DFT results

compound, space group, method, result
CoV2Se4, #12, r²SCAN, single-crystal elastic constant C11 117 GPa; single-crystal elastic constant C12 31.3 GPa; single-crystal elastic constant C13 41.6 GPa; single-crystal elastic constant C22 143 GPa; single-crystal elastic constant C23 54.5 GPa; single-crystal elastic constant C33 127 GPa
SrAu6Ge, #166, r²SCAN, reflectance at 450 nm 59 %; reflectance at 550 nm 61 %; reflectance at 633 nm 64 %; reflectance at 650 nm 64 %
Na3Mg2US6, #12, r²SCAN, magnetization M 0.0 μ_B/atom
HoCoIn5, #123, r²SCAN, interband imaginary permittivity ε″ at 0.5 eV 38; interband imaginary permittivity ε″ at 0.75 eV 35; interband imaginary permittivity ε″ at 1 eV 29; interband imaginary permittivity ε″ at 1.25 eV 26; interband imaginary permittivity ε″ at 1.5 eV 26; interband imaginary permittivity ε″ at 2 eV 37